First-principles data

W (space group Im-3m, no. 229), step kink (step edge ∥ [-111]) on the (211) surface, unreconstructed, from the vicinal (15 5 8) surface with kinks 8.2 Å apart and terraces 10.7 Å wide / GGA-PBEsol (remark: not checked against measurements; not converged with the slab's thickness or the k-mesh; depends on the convention for the step's length, here its perpendicular projection) / kink formation energy of one of its two sorts of kink 491 meV